* clean W(110), reaction NMe3 → C3H8N* + H* (by C-H scission; NMe3 = trimethylamine), 10 Pa gas pressure, 1.13 nm² cell: transition-state theory on r2SCAN+rVV10 (remark: this method missed its lab check on sticking probabilities) log10(r_net / s⁻¹) per site at 150 °C, competing reactions neglected 4.5, log10(r_net / s⁻¹) per site at 250 °C, competing reactions neglected 4.5, log10(r_net / s⁻¹) per site at 350 °C, competing reactions neglected 4.4, log10(r_net / s⁻¹) per site at 450 °C, competing reactions neglected 4.4